HSE06 gives the Si_Al defect in θ-alumina (charge 0, spin 1/2, on the Al site with 4 O at a mean 1.77 Å, about C1 symmetry, nucleus: Al with 6 O at 1.86 to 2.00 Å, 3.29 Å from the atom with the most spin) (remark: this charge is never the stable one) a ²⁷Al C_Q of 2.59 MHz, a quadrupolar asymmetry parameter η_Q of 0.32, a Voronoi spin population of the atom of 0.011 electrons, a s-orbital spin population in the atom's PAW sphere of 0.005 electrons, a l = 1 component of the spin population in the atom's PAW sphere of 0.004 electrons and a d-projected spin magnetization within the atom's PAW sphere of 0.001 electrons.
r2SCAN on HSE06 geometries predicts that a Mg_Al-H_i pair in w-aluminum nitride (charge -1, spin 1/2, about Cs symmetry, nucleus: Al with 4 N at 1.84 to 1.91 Å, 3.9 Å from the atom with the most spin, mean of 2 alike) (remark: this charge is never the stable one) has a ²⁷Al C_Q of -3.65 MHz and a Voronoi spin population of the atom of 0.017 electrons.